Within B3LYP-D4/C-PCM with 12 explicit outer waters, [Ru(NH3)4(H2O)2]⁴⁺(aq) (octahedral coordination, spin triplet) (remark: a species often fell apart among outer waters) is found to have an avg. d(Ru–NH3) of 2.086 Å, a Ru–water bond distance (avg.) of 1.992 Å, a number of hydrogen bonds donated to outer-sphere water molecules of 14 and a number of H-bonds accepted by the solute from the outer waters of 1.